Computed values

| formula | symmetry | method | remark | energy of formation [eV/atom] | measured |
|---|---|---|---|---|---|
| SrPbTi2O6 | I4mm, No. 107 | DFT (PBE) | - | -2.74 | - |
| V2Hf2S7Se | P3m1, No. 156 | DFT (PBEsol) | doubtful: it includes the strain energy of another functional's geometry | -1.25 | - |
| PdNiGeSi | P4mm | rSCAN | doubtful: it includes the strain energy of another functional's geometry | -0.26 | - |
| BiIn2GaS6 | R3, No. 146 | BLYP | doubtful: it includes the strain energy of another functional's geometry | -0.38 | - |
| TiSiC2 | R3m, No. 160 | optB88-vdW | doubtful: it includes the strain energy of another functional's geometry | -0.18 | - |
| TiNbCo4 | F-43m, No. 216 | DFT-LDA | - | -0.33 | - |
| α-MoGe2 | - | DFT (PBEsol) | - | -0.25 | - |
| GaP2N3 | Cmcm | DFT-LDA | doubtful: it includes the strain energy of another functional's geometry | 0.01 | - |
| Zn2CrGe2 | Imm2, No. 44 | DFT (PBEsol) | - | 0.23 | - |
| Fe3Ni5 | Pmm2, No. 25 | PET-OMat-S (machine-learned potential) | - | -0.03 | - |
| Mg2CdCaTe4 | Cm, No. 8 | SCAN | doubtful: it includes the strain energy of another functional's geometry | -0.98 | - |
| W5GeSi9 | Fmm2 | DFT (PBE) | - | -0.28 | - |
| chalcopyrite CuGaSe2 | - | PET-OMAD-S (machine-learned potential) | - | -0.45 | formation enthalpy = -316.6 kJ/mol |
| Sn4Se5S3 | P3m1 | vdW-DF-C09 | doubtful: it includes the strain energy of another functional's geometry | -0.47 | - |
| CdGa2Sb2 | Cmmm, No. 65 | DFT (PBE) | doubtful: it includes the strain energy of another functional's geometry | 0.17 | - |
| CSi2O6 | C222, No. 21 | DFT (PBEsol) | - | -2.16 | - |